Calculated properties

monoclinic Fe₂Cs₆O₅ (Cm), chromium-on-iron substitution (site 1 of 2), 1-in-4 replacement
functional: SCAN0
computed max. energy gap near E_F: 1.838 eV
computed HOMO-LUMO gap: 1.838 eV
cell spin magnetic moment: 2 μ_B
maximum site-projected spin moment: 3.605 μ_B

tetragonal Cu₄Ag₂Ni (100) (I4mm), 6.9-Å-thick slab
functional: DFT-LDA
N(E) within ~0.2 eV of E_F: 0.514 states/eV per atom

monoclinic TiAl₂PbO₆ (C2/c)
functional: r2SCAN+rVV10
volume per atom: 13.3 Å3/atom

tetragonal InRh₂Si (P4/mmm), neutral silicon-on-indium antisite defect, 32-site supercell
functional: r²SCAN
average outward movement of the atoms coordinating the defect site: -0.047 angstrom
largest displacement magnitude among host-lattice atoms: 0.056 angstrom